First-principles data

Formula; Symmetry; Functional; Remark; Energy of mixing from Sr2NiH4 and Ba2NiH4 in the I4/mmm structure [meV/atom]
BaSr3Ni2H8; Amm2, No. 38; PBEsol; -; 6.263
Ba3SrNi2H8; Amm2, No. 38; LDA; doubtful: it includes the strain energy of another functional's geometry; 5.971